Mn2LuSi2 (No. 139) was studied in PBEsol+DMFT, where its largest paramagnetic-state d-shell local moment at long times equals 2.004 Bohr magnetons and its max. instantaneous d moment equals 2.648 Bohr magnetons.

AuPtSb2 (No. 164) was studied in PBEsol (remark: without LO-TO splitting), where its highest Γ-point phonon frequency equals 165 cm-1.

Cu2SmLiP2 (No. 164) was studied in BEEF-vdW (remark: doubtful: it includes the strain energy of another functional's geometry), where its E_f equals -0.7 eV per atom.

IrRuMoO6 (No. 164) (P-3m1 atomic arrangement with 0% mixed pairs) was studied in HSE06, where its calculated VBM–CBM gap equals 0.0 eV.

Pb3ZnLa5 (No. 193) (-0.8% equibiaxial strain in (0001)) was studied in HSE06, where its calculated VBM–CBM gap equals 0.0 eV.

C46H54Si2 (No. 2) (external pressure of 2 GPa) was studied in r2SCAN+D3(BJ), where its reciprocal of the direction-averaged inverse hole effective mass equals 2.015 m₀.

RuIr3O8 (No. 71) (+1% uniaxial deformation along [100]) was studied in PBEsol, where its volume equals 10 A^3/atom.

Within PBEsol, HfCrNaTe4 (No. 8) ((110)-layered antiferromagnetic order) is found to have a volume of 30 A^3/atom.

Within r²SCAN, Lu2Mg2O5 (No. 194) is found to have a lowest photon energy hν with α ≥ 10 μm⁻¹ of 4.955 eV, a reflectivity R(λ = 589 nm) of 9.760 %, a real part of the complex refractive index at 589 nm of 1.909, an optical constant k at λ = 589 nm of 0.000, a real part of the complex refractive index at 193 nm of 2.181 and an optical constant k at λ = 193 nm of 0.614.

RaCr2Bi2 (I4/mmm) (+2% biaxial strain in the (110) plane) was studied in EV93, where its calculated VBM–CBM gap equals 0.0 eV.

CrCsSb2S7 (No. 5) (parallel (FM) spin order) was studied in PBEsol+U, where its magnetic moment equals 0.3 μ_B/atom.

Al2Ga4PSb5 (No. 146) (-1.5% equibiaxial strain in (10-10)) was studied in r²SCAN, where its volume equals 27 A^3/atom.

PtSi (P63/mmc) (on the lattice of PtGe) was studied in r²SCAN, where its electronic density of states near the Fermi level (within about 0.2 eV) equals 0.354 states/eV per atom, its average Fermi velocity equals 9.062 10⁵ m/s, its modulus of rigidity (Hill average) equals 53.23 GPa, its modulus of elasticity (Hill average) equals 140.7 GPa, its stiffness matrix element C11 equals 188.2 GPa and its stiffness matrix element C12 equals 108.0 GPa.

C16H24B2P2 (No. 2) (external pressure of 2 GPa) was studied in HSE06+D3(BJ), where its calculated E_g (direct) equals 4.869 eV and its reciprocal of the direction-averaged inverse hole effective mass equals 1.597 m₀.

Within PBEsol, CsCdAs3O6 (R3) is found to have a stiffness matrix element C33 of 75.81 GPa, a stiffness matrix element C44 of 12.44 GPa, a Poisson's ratio ν_H in the Hill approximation of 0.303, a longitudinal sound speed in the polycrystalline material of 3.089 km/s, a polycrystalline transverse sound velocity of 1.642 km/s and an elastic Debye temperature θ_D of 201.6 K.

Cd2PbS3 (P-3m1) was studied in SCAN, where its electron effective mass m* equals 0.23 m₀.

GaCo4Fe3 (No. 123) was studied in WC, where its magnetic moment equals 1.8 μ_B/atom.

Cd6Mg2S5Se3 (No. 156) was studied in rMS-RPBEl, where its electron effective mass m* equals 0.16 m₀.

Hg4SnS5 (No. 156) was studied in HSE06 (remark: doubtful), where its calculated E_g (direct) equals 0.465 eV.

Within HSE06, Cd6PbS7 (No. 160) is found to have a volume of 27 A^3/atom.

Within PBEsol+DMFT, Fe4Ga4N (No. 139) is found to have a largest paramagnetic-state d-shell local moment at long times of 1.092 Bohr magnetons, a max. instantaneous d moment of 1.967 Bohr magnetons and a ratio of the quasiparticle effective mass to the band mass of 2.233.

Within r²SCAN, Al3Tl2In2P7 (No. 160) is found to have an electron effective mass m* of 0.08 m₀.

Within r2SCAN+rVV10, NiTiHf (No. 62) is found to have an E_f of -0.3 eV per atom.

Within PBEsol, Sn4Zr4TiHf (No. 83) (constrained to the HfTiZr4Ga4 lattice) is found to have a calculated VBM–CBM gap of 0.0 eV.

Within r²SCAN, ScS2 (C2/m) is found to have an elastic Debye temperature θ_D of 446.6 K.

SnInTi (No. 63) was studied in PET-MAD-S 1.6 (machine-learned potential), where its incompressibility equals 81 GPa.

Within r²SCAN, Al3CuLiNiY3 (No. 190) is found to have a lattice parameter along the a axis of 7.029 Å, a length of lattice vector c of 8.164 Å, a volumetric mass density of 4.533 g/cm³, a mean nearest-neighbour distance of 2.719 Å, a shortest Cu–X distance (X in the first shell) of 2.777 Å and a maximum distance from Cu to its first-shell neighbors of 2.954 Å.

Cu2VGe (No. 139) (uniaxially strained by +2% along [110], zero transverse strain) was studied in MS-PBEl, where its electronic density of states near the Fermi level (within about 0.2 eV) equals 0.818 states/eV per atom and its average Fermi velocity equals 3.653 10⁵ m/s.

Within vdW-DF-C09, Zn2Rh3Ba (No. 191) ((0001)-plane biaxial strain: -3.6%, cell clamped out of plane) (remark: doubtful: the average over energy may be far from the value at the Fermi level itself, and can even change the other way) is found to have an electronic density of states near the Fermi level (within about 0.2 eV) of 1.064 states/eV per atom.

Within PBEsol, AlKSTe (No. 24) is found to have a calculated VBM–CBM gap of 2.8 eV.

Zn8Ag3 (No. 12) was studied in HSE06, where its E_f equals 0.0 eV per atom.

NiCoRuV (No. 47) was studied in PBEsol, where its E_f equals -0.2 eV per atom.